Al2GaIn3Se6, isolated sheet by HSE (remark: doubtful: it includes the strain energy of another functional's geometry) => alloy formation energy referenced to the corresponding InGaSe2 and InAlSe2 sheets -3.011 meV per atom